Within GGA-PBEsol, orthorhombic AsCd(010) surface [Pbca] (7.8 Å thick film) is found to have a surface energy γ of 0.53 J m⁻².
orthorhombic MoNb(100) surface [Cmmm] (9.7 Å thick film) was studied in PET-MAD-S 1.6 (machine-learned potential), where its surface energy γ equals 2.94 J m⁻².